DFT results

At the HSE06 level, the vacancy–Ge complex ($\mathrm{V_{Ga}}$–$\mathrm{Ge_{Ga}}$) in monoclinic gallium oxide (charge -1, spin 1/2, on the Ga site with 4 O at a mean 1.84 Å and the Ga site with 4 O at a mean 1.84 Å, about Cs symmetry, nucleus: O with 4 Ga at 1.87 to 2.12 Å, 2.56 Å from the atom with the most spin, mean of 2 alike) (remark: this charge is never the stable one) shows an isotropic part of the ¹⁷O hyperfine tensor of -7.00 MHz, a ¹⁷O anisotropic hfi parameter (A∥ − a)/2 of -7.49 MHz, an eQV_zz/h at the ¹⁷O nucleus of -2.30 MHz, an asymmetry parameter of the electric-field-gradient (EFG) tensor of 0.17, a net unpaired spin inside the atomic Voronoi polyhedron of 0.040 electrons and a site-projected net spin of s character (PAW sphere) of 0.001 electrons.
According to DD-PBE0 on HSE06 geometries, C incorporated on the O sublattice ($\mathrm{C_{O}}$) in monoclinic hafnium oxide (charge -1, spin 1/2, on the O site with 4 Hf at a mean 2.20 Å, about C1 symmetry, nucleus: O with 3 Hf at 2.04 to 2.15 Å, 2.91 Å from the atom with the most spin) (remark: this charge is never the stable one) has an isotropic part of the ¹⁷O hyperfine tensor of -8.34 MHz, a ¹⁷O anisotropic hfi parameter (A∥ − a)/2 of -4.17 MHz, an eQV_zz/h at the ¹⁷O nucleus of -0.72 MHz and a net unpaired spin inside the atomic Voronoi polyhedron of 0.027 electrons.